Calculated properties

Formula & Symmetry & Functional & Result \\
\hline
Sc6RhIn5 & Cmmm & DFT-r2SCAN & reflectance at a wavelength of 450 nm 48 %; reflectance at a wavelength of 550 nm 49 %; reflectance at a wavelength of 633 nm 52 %; reflectance at a wavelength of 650 nm 52 % \\
monoclinic Nb$_{2}$TaTiC$_{4}$ & P2/m, no. 10 & DFT-r2SCAN & reflectance at a wavelength of 450 nm 33 %; reflectance at a wavelength of 550 nm 35 %; reflectance at a wavelength of 633 nm 42 %; reflectance at a wavelength of 650 nm 43 % \\
Au3Zn5 & Cmmm & DFT-r2SCAN & interband contribution to ε$_{2}$ at 3 eV 7.8; interband contribution to ε$_{2}$ at 5 eV 3.4 \\
monoclinic SnAl$_{2}$Pd$_{8}$ & C2/m, no. 12 & DFT-r2SCAN & worst-axis ρ$_{0λ}$ 15.0 ×10⁻¹⁶ Ω m² \\
tetragonal SnScY & P4/nmm, no. 129 & DFT-r2SCAN & worst-axis ρ$_{0λ}$ 34.3 ×10⁻¹⁶ Ω m² \\
Ca3Ag2In9 & Immm & DFT-r2SCAN & elastic stiffness constant C$_{44}$ 31.5 GPa; elastic stiffness constant C$_{55}$ 21.5 GPa; elastic stiffness constant C$_{66}$ 29.5 GPa \\
tetragonal In$_{5}$IrSc & P4/mmm, no. 123 & DFT-r2SCAN & elastic stiffness constant C$_{11}$ 148 GPa; elastic stiffness constant C$_{12}$ 46.5 GPa; elastic stiffness constant C$_{13}$ 66.2 GPa; elastic stiffness constant C$_{33}$ 127 GPa; elastic stiffness constant C$_{44}$ 31.2 GPa; elastic stiffness constant C$_{66}$ 27.7 GPa \\
hexagonal Sn$_{3}$Zn$_{6}$Y$_{2}$ & P$\bar{6}$2m, no. 189 & DFT-r2SCAN & mean interband ε″ (800–2500 nm) 25 \\